| Crystal | Space group | Case | Theory | Remark | Result |
|---|---|---|---|---|---|
| ferroelectric lithium niobate | R3c, rhombohedral | Pd substitutional on Nb (PdNb) | r2SCAN | this charge state isn't settled | Q_Bader(Pd), q = +7 1.51 e; Q_Bader(Pd), q = +6 1.51 e; Q_Bader(Pd), q = +5 1.52 e; Q_Bader(Pd), q = +4 1.53 e |
| GaAl7N8 | Cm | interstitial Pd, an ordered alloy | r2SCAN | - | Q_Bader(Pd), q = +4 0.68 e; Q_Bader(Pd), q = +3 0.44 e; Q_Bader(Pd), q = +2 0.22 e; Q_Bader(Pd), q = +1 -0.03 e; Q_Bader(Pd), q = 0 -0.52 e; Q_Bader(Pd), q = -1 -0.43 e |